Relaxed structures from a DFT study of Cr on Zr's site at the coherent twin boundary through the cations on (111) in ZrN (Fm-3m)

They can include metastable forms and reference structures, such as a clean host or a free molecule. Learned potentials proposed many of the starting structures, and made any amorphous part.

A guest at one site (CrN126Zr125, net moment 2.7 μB), relaxed in r2SCAN:
252
Lattice="9.7285 0 0 -4.8643 8.4252 0 0 0 37.2119" pbc="T T T"
Zr 1.615 0.929 1.294
Zr 4.869 0.939 1.29
Zr 8.123 0.929 1.294
Zr 3.251 3.742 1.29
Zr 6.487 3.742 1.29
Zr 0.005 3.761 1.277
Zr -1.602 6.544 1.277
Zr 1.611 6.544 1.277
Zr 4.869 6.565 1.294
N 3.242 1.869 2.593
N 6.496 1.869 2.593
N -1.614 4.682 2.59
N 1.624 4.682 2.59
N 4.869 4.687 2.593
N 0.005 7.486 2.59
N 0.005 1.791 2.654
N -3.308 7.529 2.654
N 3.318 7.529 2.654
Cr 0.005 0 3.923
Zr 3.243 -0.001 3.903
Zr 6.495 -0.001 3.903
Zr -1.615 2.804 3.903
Zr 1.624 2.804 3.903
Zr 4.869 2.808 3.909
Zr -3.24 5.62 3.903
Zr 0.005 5.616 3.909
Zr 3.25 5.62 3.903
N 1.565 0.9 5.203
N 8.173 0.9 5.203
N 4.869 6.624 5.203
N 4.869 0.938 5.254
N 0.005 3.736 5.251
N 3.25 3.743 5.254
N 6.488 3.743 5.254
N -1.623 6.556 5.251
N 1.633 6.556 5.251
Zr 0.005 1.863 6.55
Zr 3.262 1.88 6.563
Zr 6.476 1.88 6.563
Zr -1.616 4.681 6.555
Zr 1.625 4.681 6.555
Zr 4.869 4.663 6.562
Zr -3.245 7.493 6.55
Zr 0.005 7.488 6.555
Zr 3.255 7.493 6.55
N 0.005 0 7.831
N 3.243 0.001 7.826
N 6.495 0.001 7.826
N -1.616 2.804 7.826
N 1.625 2.804 7.826
N 4.869 2.808 7.839
N -3.241 5.619 7.826
N 0.005 5.616 7.835
N 3.251 5.619 7.826
Zr 1.625 0.935 9.231
Zr 4.869 0.935 9.233
Zr 8.113 0.935 9.231
Zr 0.005 3.743 9.232
Zr 3.247 3.744 9.233
Zr 6.491 3.744 9.233
Zr -1.617 6.553 9.232
Zr 1.627 6.553 9.232
Zr 4.869 6.553 9.231
N 0.005 0 10.636
N 3.247 0 10.634
N 6.491 0 10.634
N -1.617 2.807 10.634
N 1.626 2.807 10.634
N 4.869 2.808 10.639
N -3.239 5.617 10.634
N 0.005 5.616 10.637
N 3.248 5.617 10.634
Zr 0.005 1.873 11.92
Zr 3.248 1.872 11.921
Zr 6.49 1.872 11.921
Zr -1.617 4.68 11.921
Zr 1.626 4.68 11.921
Zr 4.869 4.68 11.921
Zr -3.237 7.488 11.92
Zr 0.005 7.489 11.921
Zr 3.247 7.488 11.92
N 1.626 0.936 13.228
N 4.869 0.935 13.228
N 8.112 0.936 13.228
N 0.005 3.744 13.228
N 3.247 3.744 13.228
N 6.491 3.744 13.228
N -1.617 6.552 13.228
N 1.626 6.552 13.228
N 4.869 6.553 13.228
Zr 0.005 0 14.58
Zr 3.248 0 14.58
Zr 6.49 0 14.58
Zr -1.617 2.808 14.58
Zr 1.626 2.808 14.58
Zr 4.869 2.808 14.58
Zr -3.238 5.616 14.58
Zr 0.005 5.616 14.581
Zr 3.248 5.616 14.58
N 0.005 1.872 15.904
N 3.248 1.872 15.904
N 6.49 1.872 15.904
N -1.617 4.68 15.904
N 1.626 4.68 15.904
N 4.869 4.68 15.904
N -3.238 7.488 15.904
N 0.005 7.489 15.904
N 3.247 7.488 15.904
Zr 1.626 0.936 17.217
Zr 4.869 0.935 17.217
Zr 8.112 0.936 17.217
Zr 0.005 3.744 17.217
Zr 3.247 3.744 17.217
Zr 6.491 3.744 17.217
Zr -1.617 6.553 17.217
Zr 1.627 6.553 17.217
Zr 4.869 6.553 17.217
N 0.005 0 18.547
N 3.248 0 18.548
N 6.49 0 18.548
N -1.617 2.808 18.548
N 1.626 2.808 18.548
N 4.869 2.808 18.548
N -3.238 5.616 18.548
N 0.005 5.616 18.547
N 3.247 5.616 18.548
Zr 0.005 1.872 19.878
Zr 3.247 1.872 19.878
Zr 6.491 1.872 19.878
Zr -1.617 4.68 19.878
Zr 1.626 4.68 19.878
Zr 4.869 4.681 19.878
Zr -3.238 7.489 19.878
Zr 0.005 7.489 19.878
Zr 3.248 7.489 19.878
N 1.626 0.936 21.191
N 4.869 0.936 21.191
N 8.112 0.936 21.191
N 0.005 3.744 21.191
N 3.248 3.744 21.191
N 6.49 3.744 21.191
N -1.617 6.553 21.191
N 1.626 6.553 21.191
N 4.869 6.552 21.191
Zr 0.005 0 22.514
Zr 3.248 0 22.514
Zr 6.49 0 22.514
Zr -1.617 2.808 22.514
Zr 1.626 2.808 22.514
Zr 4.869 2.808 22.514
Zr -3.238 5.616 22.514
Zr 0.005 5.616 22.514
Zr 3.248 5.616 22.514
N 0.005 1.872 23.867
N 3.247 1.872 23.867
N 6.491 1.872 23.867
N -1.617 4.68 23.867
N 1.626 4.68 23.867
N 4.869 4.68 23.867
N -3.238 7.488 23.867
N 0.005 7.489 23.867
N 3.247 7.488 23.867
Zr 1.626 0.936 25.176
Zr 4.869 0.936 25.176
Zr 8.112 0.936 25.176
Zr 0.005 3.744 25.176
Zr 3.248 3.744 25.176
Zr 6.49 3.744 25.176
Zr -1.617 6.552 25.176
Zr 1.626 6.552 25.176
Zr 4.869 6.552 25.176
N 0.005 0 26.457
N 3.247 -0.001 26.458
N 6.491 -0.001 26.458
N -1.616 2.808 26.458
N 1.626 2.808 26.458
N 4.869 2.808 26.459
N -3.238 5.617 26.458
N 0.005 5.616 26.459
N 3.247 5.617 26.458
Zr 0.005 1.872 27.861
Zr 3.247 1.872 27.861
Zr 6.491 1.872 27.861
Zr -1.617 4.68 27.862
Zr 1.626 4.68 27.862
Zr 4.869 4.68 27.861
Zr -3.238 7.489 27.861
Zr 0.005 7.489 27.862
Zr 3.248 7.489 27.861
N 0.005 0 29.267
N 3.248 -0.001 29.264
N 6.49 -0.001 29.264
N -1.617 2.808 29.264
N 1.626 2.808 29.264
N 4.869 2.808 29.265
N -3.238 5.616 29.264
N 0.005 5.616 29.266
N 3.247 5.616 29.264
Zr 1.629 0.937 30.542
Zr 4.869 0.935 30.545
Zr 8.109 0.937 30.542
Zr 0.005 3.744 30.544
Zr 3.247 3.744 30.545
Zr 6.491 3.744 30.545
Zr 4.869 6.549 30.542
Zr -1.616 6.552 30.544
Zr 1.626 6.552 30.544
N 0.005 1.871 31.854
N 3.246 1.871 31.855
N 6.492 1.871 31.856
N -1.619 4.679 31.853
N 1.628 4.679 31.853
N 4.869 4.682 31.855
N -3.239 7.489 31.854
N 0.005 7.491 31.853
N 3.248 7.489 31.854
Zr 0.005 0 33.212
Zr -1.616 2.811 33.208
Zr 1.625 2.811 33.208
Zr 4.869 2.808 33.207
Zr -3.235 5.616 33.208
Zr 0.005 5.616 33.204
Zr 3.245 5.616 33.208
Zr -1.615 8.422 33.208
Zr 1.624 8.422 33.208
N 1.627 0.936 34.526
N 4.869 0.938 34.529
N 8.111 0.936 34.526
N 0.005 3.741 34.531
N 3.249 3.743 34.529
N 6.489 3.743 34.529
N -1.62 6.554 34.531
N 1.629 6.554 34.531
N 4.869 6.551 34.526
Zr 0.005 1.868 35.846
Zr 3.242 1.869 35.846
Zr 6.496 1.869 35.846
Zr -1.617 4.68 35.841
Zr 1.627 4.68 35.841
Zr 4.869 4.687 35.846
Zr -3.241 7.49 35.846
Zr 0.005 7.489 35.841
Zr 3.251 7.49 35.846
N 0.005 0 37.174
N -1.614 2.808 37.176
N 1.623 2.808 37.176
N 4.869 2.808 37.162
N -3.237 5.619 37.177
N 0.005 5.616 37.17
N 3.246 5.619 37.177
N -1.618 8.422 37.177
N 1.628 8.422 37.177

A guest at one site (CrN126Zr125, net moment 2.6 μB), relaxed in r2SCAN:
252
Lattice="9.7285 0 0 -4.8643 8.4252 0 0 0 37.2119" pbc="T T T"
Zr 1.623 0.937 1.276
Zr 4.864 0.938 1.278
Zr 8.108 0.938 1.278
Zr -0.001 3.745 1.277
Zr 3.244 3.743 1.278
Zr 6.488 3.746 1.275
Zr -1.621 6.552 1.277
Zr 1.622 6.553 1.269
Zr 4.866 6.553 1.278
N 0.002 1.872 2.594
N 3.243 1.872 2.592
N 6.485 1.872 2.589
N -1.62 4.681 2.591
N 1.623 4.679 2.59
N 4.864 4.68 2.589
N -3.242 7.491 2.594
N 0 7.491 2.59
N 3.246 7.491 2.587
Zr 0.001 0.001 3.92
Zr 3.24 0.004 3.918
Zr 1.623 2.804 3.918
Zr 4.865 2.809 3.914
Zr 8.103 2.809 3.915
Zr 0.002 5.618 3.912
Zr 3.243 5.623 3.911
Zr 6.484 5.613 3.915
Zr 1.627 8.422 3.911
N 1.632 6.559 5.245
N 1.621 0.936 5.268
N 4.854 0.939 5.264
N 8.112 0.94 5.266
N -0.002 3.741 5.263
N 3.24 3.735 5.264
N 6.485 3.744 5.263
N -1.625 6.553 5.263
N 4.87 6.555 5.266
Zr 0.013 1.876 6.582
Zr 3.216 1.857 6.612
Zr 6.48 1.872 6.563
Zr -1.624 4.679 6.573
Zr 1.62 4.699 6.551
Zr 4.861 4.676 6.563
Zr -3.233 7.498 6.582
Zr 0.015 7.478 6.551
Zr 3.235 7.485 6.567
N 1.627 2.832 7.835
N -0.007 5.613 7.85
N -1.598 8.418 7.835
N 0.003 0.002 7.873
N -1.62 2.805 7.853
N 4.843 2.796 7.857
N -3.245 5.62 7.853
N 3.24 5.614 7.851
N 1.618 8.424 7.851
Cr 1.355 0.782 9.247
Zr 4.85 0.909 9.247
Zr 8.088 0.934 9.247
Zr 0.021 3.725 9.247
Zr 3.212 3.746 9.247
Zr 6.473 3.737 9.247
Zr 1.609 6.546 9.247
Zr 4.853 6.538 9.247
Zr -1.627 6.581 9.247
N 0.003 0.002 10.621
N -1.62 2.805 10.641
N 4.843 2.796 10.637
N -3.245 5.62 10.641
N -0.007 5.613 10.644
N 3.24 5.614 10.643
N 1.618 8.424 10.643
N 1.627 2.832 10.659
N -1.598 8.418 10.659
Zr 0.013 1.876 11.912
Zr 3.216 1.857 11.882
Zr 6.48 1.872 11.931
Zr -1.624 4.679 11.921
Zr 1.62 4.699 11.943
Zr 4.861 4.676 11.931
Zr -3.233 7.498 11.912
Zr 0.015 7.478 11.943
Zr 3.235 7.485 11.927
N 1.621 0.936 13.226
N 4.854 0.939 13.23
N 8.112 0.94 13.228
N -0.002 3.741 13.231
N 3.24 3.735 13.23
N 6.485 3.744 13.231
N -1.625 6.553 13.231
N 1.632 6.559 13.249
N 4.87 6.555 13.228
Zr 0.001 0.001 14.574
Zr 3.24 0.004 14.576
Zr 1.623 2.804 14.576
Zr 4.865 2.809 14.58
Zr 8.103 2.809 14.579
Zr 0.002 5.618 14.582
Zr 3.243 5.623 14.583
Zr 6.484 5.613 14.579
Zr 1.627 8.422 14.583
N 0.002 1.872 15.9
N 3.243 1.872 15.902
N 6.485 1.872 15.905
N -1.62 4.681 15.903
N 1.623 4.679 15.904
N 4.864 4.68 15.905
N -3.242 7.491 15.9
N 0 7.491 15.904
N 3.246 7.491 15.907
Zr 1.623 0.937 17.218
Zr 4.864 0.938 17.216
Zr 8.108 0.938 17.216
Zr -0.001 3.745 17.217
Zr 3.244 3.743 17.216
Zr 6.488 3.746 17.219
Zr -1.621 6.552 17.217
Zr 1.622 6.553 17.225
Zr 4.866 6.553 17.216
N 0 0 18.545
N 3.244 0 18.545
N 6.486 0.002 18.545
N -1.621 2.808 18.546
N 1.622 2.809 18.545
N 4.864 2.808 18.546
N -3.243 5.617 18.546
N 0 5.617 18.546
N 3.245 5.616 18.545
Zr 0 1.872 19.874
Zr 3.244 1.873 19.876
Zr 6.486 1.871 19.874
Zr -1.62 4.682 19.874
Zr 1.622 4.681 19.874
Zr 4.864 4.682 19.874
Zr -3.243 7.489 19.874
Zr 0 7.489 19.874
Zr 3.243 7.489 19.878
N 1.622 0.937 21.188
N 4.865 0.936 21.188
N 8.109 0.937 21.188
N 0.001 3.744 21.188
N 3.243 3.745 21.188
N 6.487 3.745 21.186
N -1.621 6.554 21.188
N 1.622 6.553 21.188
N 4.866 6.554 21.188
Zr 0.001 0.001 22.509
Zr 3.244 0 22.509
Zr 6.486 0.001 22.509
Zr -1.621 2.808 22.51
Zr 1.622 2.809 22.509
Zr 4.866 2.809 22.509
Zr -3.243 5.617 22.51
Zr 0.001 5.618 22.509
Zr 3.244 5.617 22.509
N 0.001 1.873 23.861
N 3.243 1.873 23.861
N 6.486 1.873 23.862
N -1.621 4.681 23.861
N 1.622 4.681 23.863
N 4.865 4.681 23.862
N -3.242 7.49 23.861
N 0.001 7.49 23.863
N 3.243 7.489 23.861
Zr 1.621 0.936 25.17
Zr 4.865 0.937 25.171
Zr 8.108 0.936 25.17
Zr 0 3.745 25.17
Zr 3.244 3.745 25.171
Zr 6.487 3.745 25.17
Zr -1.621 6.553 25.17
Zr 1.622 6.553 25.171
Zr 4.865 6.553 25.17
N 0.001 0.001 26.451
N 3.244 0 26.45
N 6.487 0 26.45
N -1.621 2.809 26.451
N 1.622 2.809 26.45
N 4.865 2.809 26.45
N -3.242 5.617 26.451
N 0.001 5.617 26.45
N 3.243 5.617 26.45
Zr 0 1.873 27.853
Zr 3.244 1.873 27.853
Zr 6.487 1.872 27.853
Zr -1.62 4.681 27.853
Zr 1.622 4.681 27.853
Zr 4.865 4.681 27.853
Zr -3.242 7.489 27.853
Zr 0.001 7.489 27.853
Zr 3.244 7.489 27.853
N 0.001 0.001 29.255
N 3.244 0 29.256
N 6.487 0 29.255
N -1.621 2.809 29.255
N 1.622 2.809 29.256
N 4.865 2.809 29.256
N -3.242 5.617 29.255
N 0.001 5.617 29.256
N 3.243 5.617 29.255
Zr 1.621 0.936 30.535
Zr 4.865 0.937 30.535
Zr 8.108 0.936 30.536
Zr 0 3.745 30.535
Zr 3.244 3.745 30.535
Zr 6.487 3.745 30.536
Zr -1.621 6.553 30.535
Zr 1.622 6.553 30.535
Zr 4.865 6.553 30.536
N 0.001 1.873 31.844
N 3.243 1.873 31.844
N 6.486 1.873 31.844
N -1.621 4.681 31.845
N 1.622 4.681 31.843
N 4.865 4.681 31.844
N -3.242 7.49 31.844
N 0.001 7.49 31.843
N 3.243 7.489 31.845
Zr 0.001 0.001 33.196
Zr 3.244 0 33.197
Zr 6.486 0.001 33.197
Zr -1.621 2.808 33.196
Zr 1.622 2.809 33.197
Zr 4.866 2.809 33.197
Zr -3.243 5.617 33.196
Zr 0.001 5.618 33.197
Zr 3.244 5.617 33.197
N 1.622 0.937 34.518
N 4.865 0.936 34.518
N 8.109 0.937 34.518
N 0.001 3.744 34.518
N 3.243 3.745 34.518
N 6.487 3.745 34.519
N -1.621 6.554 34.518
N 1.622 6.553 34.518
N 4.866 6.554 34.518
Zr 0 1.872 35.832
Zr 3.244 1.873 35.83
Zr 6.486 1.871 35.832
Zr -1.62 4.682 35.832
Zr 1.622 4.681 35.831
Zr 4.864 4.682 35.832
Zr -3.243 7.489 35.832
Zr 0 7.489 35.831
Zr 3.243 7.489 35.828
N 0 0 37.161
N 3.244 0 37.161
N 6.486 0.002 37.161
N -1.621 2.808 37.159
N 1.622 2.809 37.161
N 4.864 2.808 37.16
N -3.243 5.617 37.159
N 0 5.617 37.16
N 3.245 5.616 37.161

A guest at one site (CrN126Zr125, net moment 2.6 μB), relaxed in r2SCAN:
252
Lattice="9.7285 0 0 -4.8643 8.4252 0 0 0 37.2119" pbc="T T T"
Zr 1.62 0.936 1.276
Zr 4.864 0.937 1.277
Zr 8.106 0.936 1.277
Zr 0 3.742 1.279
Zr 3.243 3.744 1.277
Zr 6.482 3.743 1.275
Zr -1.624 6.554 1.279
Zr 1.621 6.553 1.269
Zr 4.864 6.552 1.277
N -0.001 1.871 2.592
N 3.241 1.871 2.594
N 6.488 1.871 2.592
N -1.623 4.68 2.587
N 1.619 4.678 2.588
N 4.864 4.683 2.592
N -3.244 7.489 2.592
N -0.004 7.488 2.588
N 3.243 7.489 2.592
Zr 0.004 0.002 3.918
Zr 3.239 0 3.919
Zr -1.62 2.812 3.916
Zr 1.62 2.806 3.919
Zr 4.868 2.811 3.913
Zr -3.239 5.616 3.916
Zr 0.001 5.617 3.914
Zr 3.237 5.612 3.911
Zr 1.614 8.422 3.911
N 1.609 6.546 5.245
N 1.623 0.937 5.269
N 4.866 0.94 5.263
N 8.113 0.937 5.261
N 0.004 3.732 5.268
N 3.247 3.744 5.263
N 6.486 3.745 5.261
N -1.631 6.562 5.268
N 4.867 6.557 5.261
Zr 3.218 7.474 6.547
Zr 0.014 1.848 6.602
Zr 3.245 1.873 6.567
Zr 6.496 1.876 6.568
Zr -1.618 4.683 6.562
Zr 1.621 4.687 6.563
Zr 4.873 4.687 6.568
Zr -3.257 7.513 6.602
Zr 0.006 7.485 6.563
N 6.486 0.003 7.848
N 4.879 2.817 7.847
N 3.246 5.616 7.848
N 4.814 8.396 7.818
N 3.234 0.016 7.866
N -1.601 2.799 7.857
N 1.631 2.793 7.866
N -3.241 5.639 7.857
N 0.001 5.617 7.856
Zr 4.875 0.948 9.247
Zr 8.128 0.907 9.247
Cr 1.972 1.138 9.247
Zr 3.258 3.748 9.247
Zr 0.018 3.753 9.247
Zr 6.505 3.756 9.247
Zr -1.605 6.564 9.247
Zr 1.628 6.557 9.247
Zr 4.849 6.585 9.247
N 3.234 0.016 10.628
N 6.486 0.003 10.646
N -1.601 2.799 10.637
N 1.631 2.793 10.628
N 4.879 2.817 10.647
N -3.241 5.639 10.637
N 0.001 5.617 10.638
N 3.246 5.616 10.646
N 4.814 8.396 10.676
Zr 0.014 1.848 11.892
Zr 3.245 1.873 11.927
Zr 6.496 1.876 11.926
Zr -1.618 4.683 11.932
Zr 1.621 4.687 11.931
Zr 4.873 4.687 11.926
Zr -3.257 7.513 11.892
Zr 0.006 7.485 11.931
Zr 3.218 7.474 11.947
N 1.623 0.937 13.225
N 4.866 0.94 13.231
N 8.113 0.937 13.233
N 0.004 3.732 13.226
N 3.247 3.744 13.231
N 6.486 3.745 13.233
N 1.609 6.546 13.249
N -1.631 6.562 13.226
N 4.867 6.557 13.233
Zr 0.004 0.002 14.576
Zr 3.239 0 14.575
Zr -1.62 2.812 14.578
Zr 1.62 2.806 14.575
Zr 4.868 2.811 14.581
Zr -3.239 5.616 14.578
Zr 0.001 5.617 14.58
Zr 3.237 5.612 14.583
Zr 1.614 8.422 14.583
N -0.001 1.871 15.902
N 3.241 1.871 15.9
N 6.488 1.871 15.902
N -1.623 4.68 15.907
N 1.619 4.678 15.906
N 4.864 4.683 15.902
N -3.244 7.489 15.902
N -0.004 7.488 15.906
N 3.243 7.489 15.902
Zr 1.62 0.936 17.218
Zr 4.864 0.937 17.217
Zr 8.106 0.936 17.217
Zr 0 3.742 17.215
Zr 3.243 3.744 17.217
Zr 6.482 3.743 17.219
Zr -1.624 6.554 17.215
Zr 1.621 6.553 17.225
Zr 4.864 6.552 17.217
N 0 0 18.545
N 6.485 0.001 18.546
N -1.621 2.809 18.545
N 1.62 2.808 18.545
N 4.863 2.808 18.548
N -3.242 5.617 18.545
N -0.003 5.615 18.544
N 3.243 5.615 18.546
N -1.622 8.424 18.545
Zr -0.002 1.872 19.875
Zr 3.242 1.872 19.873
Zr 6.485 1.871 19.874
Zr -1.621 4.681 19.874
Zr 1.62 4.681 19.876
Zr 4.863 4.681 19.874
Zr -3.244 7.488 19.875
Zr 0 7.488 19.876
Zr 3.242 7.489 19.873
N 1.621 0.936 21.187
N 4.863 0.936 21.187
N 8.106 0.935 21.189
N 0 3.743 21.188
N 3.242 3.743 21.187
N 6.484 3.743 21.187
N -1.623 6.553 21.188
N 1.621 6.553 21.188
N 4.863 6.553 21.189
Zr 3.242 0 22.51
Zr 6.484 -0.001 22.509
Zr 9.728 0 22.509
Zr -1.623 2.809 22.509
Zr 1.621 2.808 22.51
Zr 4.863 2.807 22.51
Zr -3.243 5.615 22.509
Zr -0.002 5.616 22.508
Zr 3.241 5.616 22.509
N -0.002 1.871 23.862
N 3.241 1.871 23.861
N 6.486 1.872 23.861
N -1.623 4.68 23.863
N 1.62 4.681 23.862
N 4.864 4.681 23.861
N -3.245 7.488 23.862
N -0.001 7.488 23.862
N 3.243 7.489 23.863
Zr 1.622 0.936 25.17
Zr 4.863 0.936 25.169
Zr 8.106 0.936 25.171
Zr -0.001 3.744 25.17
Zr 3.242 3.743 25.169
Zr 6.484 3.743 25.17
Zr -1.622 6.553 25.17
Zr 1.62 6.552 25.171
Zr 4.864 6.552 25.171
N 9.727 -0.001 26.45
N 6.485 -0.001 26.45
N 1.62 2.808 26.451
N 4.863 2.808 26.451
N 8.106 2.808 26.45
N -0.001 5.616 26.45
N 3.242 5.616 26.45
N 6.485 5.616 26.45
N -1.623 8.424 26.451
Zr -0.001 1.872 27.853
Zr 3.242 1.872 27.853
Zr 6.484 1.871 27.853
Zr -1.622 4.68 27.853
Zr 1.62 4.68 27.853
Zr 4.863 4.68 27.853
Zr -3.244 7.488 27.853
Zr -0.001 7.488 27.853
Zr 3.242 7.488 27.853
N 6.485 -0.001 29.256
N 9.727 -0.001 29.256
N 1.62 2.808 29.255
N 4.863 2.808 29.255
N 8.106 2.808 29.256
N -0.001 5.616 29.255
N 3.242 5.616 29.256
N 6.485 5.616 29.256
N -1.623 8.424 29.255
Zr 1.622 0.936 30.536
Zr 4.863 0.936 30.536
Zr 8.106 0.936 30.535
Zr -0.001 3.744 30.536
Zr 3.242 3.743 30.536
Zr 6.484 3.743 30.536
Zr -1.622 6.553 30.536
Zr 1.62 6.552 30.535
Zr 4.864 6.552 30.535
N -0.002 1.871 31.844
N 3.241 1.871 31.845
N 6.486 1.872 31.845
N -1.623 4.68 31.843
N 1.62 4.681 31.844
N 4.864 4.681 31.845
N -3.245 7.488 31.844
N -0.001 7.488 31.844
N 3.243 7.489 31.843
Zr 3.242 0 33.196
Zr 6.484 -0.001 33.197
Zr 9.728 0 33.197
Zr -1.623 2.809 33.197
Zr 1.621 2.808 33.196
Zr 4.863 2.807 33.195
Zr -3.243 5.615 33.197
Zr -0.002 5.616 33.197
Zr 3.241 5.616 33.197
N 1.621 0.936 34.519
N 4.863 0.936 34.518
N 8.106 0.935 34.517
N 0 3.743 34.518
N 3.242 3.743 34.518
N 6.484 3.743 34.519
N -1.623 6.553 34.518
N 1.621 6.553 34.518
N 4.863 6.553 34.517
Zr -0.002 1.872 35.831
Zr 3.242 1.872 35.833
Zr 6.485 1.871 35.832
Zr -1.621 4.681 35.831
Zr 1.62 4.681 35.83
Zr 4.863 4.681 35.832
Zr -3.244 7.488 35.831
Zr 0 7.488 35.83
Zr 3.242 7.489 35.833
N 0 0 37.161
N 6.485 0.001 37.16
N -1.621 2.809 37.161
N 1.62 2.808 37.161
N 4.863 2.808 37.158
N -3.242 5.617 37.161
N -0.003 5.615 37.162
N 3.243 5.615 37.16
N -1.622 8.424 37.161
